First-principles data

[TM] Zr5Ru (space group C2/m, no. 12): theoretical band-gap energy = 0.00 eV
[GGA-PBEsol] Y3NiIn2Ga3 (space group P-62m, no. 189): theoretical band-gap energy = 0.00 eV